Compound  Space group  System  Theory  Volume [Å³ per atom]
Ba2SrWO6  C2/m  +2.25% biaxial strain in the (010) plane  DFT-LDA  15.6